{"compound": "Ni3S4", "space_group": "Fd-3m", "system": "-2.4% biaxial strain in the (001) plane", "method": "SevenNet-l3i5 (machine-learned potential)", "strain energy per atom [meV atom⁻¹]": 8.896, "mean in-plane stress σ∥ (positive = tensile) [GPa]": -4.084}
{"compound": "calcium indium silicide (CaIn2Si2)", "space_group": "No. 99", "system": "(001) biaxial strain, ε∥ = +3%, ε⊥ = 0", "method": "PBE+D3", "strain energy per atom [meV atom⁻¹]": 15.47, "mean in-plane stress σ∥ (positive = tensile) [GPa]": 2.820}
{"compound": "tungsten molybdenum silicide (W3MoSi8)", "space_group": "No. 10", "system": "+0.8% strain applied along the [001] axis", "method": "PET-OMat-S (machine-learned potential)", "strain energy per atom [meV atom⁻¹]": 1.003, "σ (uniaxial, tension positive) [GPa]": 3.028}
{"compound": "zirconium platinum sulfide (ZrPtS4)", "space_group": "No. 12", "system": "-1.5% (100) biaxial strain", "method": "PET-OMat-S+D3(BJ) (machine-learned potential)", "strain energy per atom [meV atom⁻¹]": 4.226, "mean in-plane stress σ∥ (positive = tensile) [GPa]": -2.275}
{"compound": "NbMoS4", "space_group": "P-6m2", "system": "+3% biaxial strain in the (0001) plane", "method": "WC", "remark": "doubtful: it includes the strain energy of another functional's geometry", "strain energy per atom [meV atom⁻¹]": 24.83}
{"compound": "indium gallium arsenide (In2GaAs3)", "space_group": "No. 119", "system": "-1.6% (001) biaxial strain", "method": "PET-OMat-S (machine-learned potential)", "strain energy per atom [meV atom⁻¹]": 3.456, "mean in-plane stress σ∥ (positive = tensile) [GPa]": -1.269}
{"compound": "barium zirconium titanium oxide (Ba3ZrTi2O9)", "space_group": "No. 99", "system": "(001) biaxial strain, ε∥ = +2%, ε⊥ = 0", "method": "SevenNet-l3i5 (machine-learned potential)", "strain energy per atom [meV atom⁻¹]": 12.01, "mean in-plane stress σ∥ (positive = tensile) [GPa]": 6.551}
{"compound": "Ge5Si", "space_group": "Imm2", "system": "-3% uniaxial strain along [100]", "method": "Tersoff (force field)", "strain energy per atom [meV atom⁻¹]": 8.988, "σ (uniaxial, tension positive) [GPa]": -4.255}
{"compound": "BiSbSe3", "system": "two-dimensional crystal, ε_biax = +2% in plane", "method": "GGA-PBE", "strain energy per atom [meV atom⁻¹]": 5.671, "average in-plane stress σ2D (+ tensile, − compressive) [N/m]": 1.582}
{"compound": "niobium molybdenum nitride (NbMoN2)", "space_group": "No. 164", "system": "+1.6% (0001) biaxial strain", "method": "PET-OMat-S (machine-learned potential)", "strain energy per atom [meV atom⁻¹]": 8.820, "mean in-plane stress σ∥ (positive = tensile) [GPa]": 8.025}
{"compound": "Mo2ReS3Se3", "system": "sheet, -1.5% biaxial strain in its plane", "method": "PET-MAD-S 1.6 (machine-learned potential)", "strain energy per atom [meV atom⁻¹]": 6.321, "average in-plane stress σ2D (+ tensile, − compressive) [N/m]": -2.168}
{"compound": "ScTaPd6 intermetallic", "space_group": "No. 123", "system": "-3% strain applied along the [110] axis", "method": "GGA-PBEsol", "strain energy per atom [meV atom⁻¹]": 12.98, "σ (uniaxial, tension positive) [GPa]": -9.668}
{"compound": "cadmium mercury sulfide (Cd3HgS4)", "space_group": "No. 156", "system": "uniaxially strained by +2% along [11-20], zero transverse strain", "method": "Stillinger-Weber (force field)", "strain energy per atom [meV atom⁻¹]": 3.483, "σ (uniaxial, tension positive) [GPa]": 2.199}
{"compound": "niobium tungsten molybdenum selenide (NbW2MoSe8)", "space_group": "No. 25", "system": "uniaxially strained by -3.6% along [001], zero transverse strain", "method": "PBE+D3(BJ)", "strain energy per atom [meV atom⁻¹]": 16.73, "σ (uniaxial, tension positive) [GPa]": -7.557}
{"compound": "barium titanium tin oxide (Ba2TiSnO6)", "space_group": "No. 25", "system": "+0.5% strain applied along the [001] axis", "method": "GGA-PBE", "strain energy per atom [meV atom⁻¹]": 0.106, "σ (uniaxial, tension positive) [GPa]": 0.681}
{"compound": "tantalum niobium vanadium nitride (Ta2Nb2V3N7)", "space_group": "No. 12", "system": "+2.4% (001) biaxial strain", "method": "PET-OMAD-S (machine-learned potential)", "strain energy per atom [meV atom⁻¹]": 11.26, "mean in-plane stress σ∥ (positive = tensile) [GPa]": 7.720}
{"compound": "barium metatitanate", "space_group": "No. 38", "system": "(001) biaxial strain, ε∥ = +3%, ε⊥ = 0", "method": "GGA-PBEsol", "strain energy per atom [meV atom⁻¹]": 23.50, "mean in-plane stress σ∥ (positive = tensile) [GPa]": 9.475}
{"compound": "Mo2S3Se", "space_group": "No. 156", "system": "-0.5% strain applied along the [1-100] axis", "method": "GFN1-xTB (tight binding)", "remark": "doubtful: it relaxed to a cell whose proportions differ from the given one's by over 8%", "strain energy per atom [meV atom⁻¹]": 0.192, "σ (uniaxial, tension positive) [GPa]": -0.671}
{"compound": "Li2SbOF5", "space_group": "No. 144", "system": "-0.8% (0001) biaxial strain", "method": "GGA-PBE", "strain energy per atom [meV atom⁻¹]": 0.759, "mean in-plane stress σ∥ (positive = tensile) [GPa]": -0.683}
{"compound": "Ti3Pb intermetallic", "space_group": "No. 194", "system": "+3.6% (0001) biaxial strain", "method": "SevenNet-0 (machine-learned potential)", "strain energy per atom [meV atom⁻¹]": 17.11, "mean in-plane stress σ∥ (positive = tensile) [GPa]": 3.870}
{"compound": "Cd4S3Se", "space_group": "No. 38", "system": "-1.5% strain applied along the [010] axis", "method": "PET-OMat-S (machine-learned potential)", "strain energy per atom [meV atom⁻¹]": 0.919, "σ (uniaxial, tension positive) [GPa]": -0.730}
{"compound": "WMoS4", "space_group": "P-3m1", "system": "+1% biaxial strain in the (0001) plane", "method": "r2SCAN+D3(BJ)+SOC", "strain energy per atom [meV atom⁻¹]": 3.316, "mean in-plane stress σ∥ (positive = tensile) [GPa]": 2.916}
{"compound": "6H-carborundum", "space_group": "No. 186", "system": "(0001) biaxial strain, ε∥ = +2%, ε⊥ = 0", "method": "MACE-MPA-0 (machine-learned potential)", "strain energy per atom [meV atom⁻¹]": 15.07, "mean in-plane stress σ∥ (positive = tensile) [GPa]": 11.00}
{"compound": "GeSi3", "space_group": "No. 160", "system": "(0001) biaxial strain, ε∥ = +2.4%, ε⊥ = 0", "method": "GFN1-xTB (tight binding)", "strain energy per atom [meV atom⁻¹]": 14.50, "mean in-plane stress σ∥ (positive = tensile) [GPa]": 3.964}
{"compound": "Co2Ni3Cu2 intermetallic", "space_group": "No. 8", "system": "-1.6% strain applied along the [001] axis", "method": "EAM (force field)", "strain energy per atom [meV atom⁻¹]": 1.203, "σ (uniaxial, tension positive) [GPa]": -2.117}
{"compound": "lanthanum copper oxyselenide", "space_group": "No. 129", "system": "+1% (110) biaxial strain", "method": "MACE-MPA-0 (machine-learned potential)", "strain energy per atom [meV atom⁻¹]": 1.354, "mean in-plane stress σ∥ (positive = tensile) [GPa]": 1.176}
{"compound": "platinum(IV) selenide", "system": "two-dimensional crystal, ε_biax = +2% in plane", "method": "SevenNet-0 (machine-learned potential)", "strain energy per atom [meV atom⁻¹]": 3.248, "average in-plane stress σ2D (+ tensile, − compressive) [N/m]": 0.647}
{"compound": "WC-type NbN", "space_group": "P-6m2", "system": "+2% uniaxial strain along [0001], other dimensions held", "method": "PET-MAD-S 1.6 (machine-learned potential)", "strain energy per atom [meV atom⁻¹]": 8.864, "σ (uniaxial, tension positive) [GPa]": 13.27}
{"compound": "BiSb3SeTe5", "space_group": "No. 8", "system": "-3% (100) biaxial strain", "method": "PBE+D3(BJ)", "strain energy per atom [meV atom⁻¹]": 13.19, "mean in-plane stress σ∥ (positive = tensile) [GPa]": -2.288}
{"compound": "L11 PtCu", "space_group": "R-3m", "system": "-0.5% biaxial strain in the (0001) plane", "method": "PET-OMAD-S (machine-learned potential)", "strain energy per atom [meV atom⁻¹]": 0.832, "mean in-plane stress σ∥ (positive = tensile) [GPa]": -2.021}
{"compound": "Al3Ni2 intermetallic", "space_group": "No. 166", "system": "+2% (11-20) biaxial strain", "method": "SevenNet-l3i5 (machine-learned potential)", "strain energy per atom [meV atom⁻¹]": 5.518, "mean in-plane stress σ∥ (positive = tensile) [GPa]": 3.164}
{"compound": "rocksalt titanium(III) nitride", "space_group": "No. 225", "system": "+3% strain applied along the [001] axis", "method": "PET-OMat-S (machine-learned potential)", "strain energy per atom [meV atom⁻¹]": 10.78, "σ (uniaxial, tension positive) [GPa]": 11.46}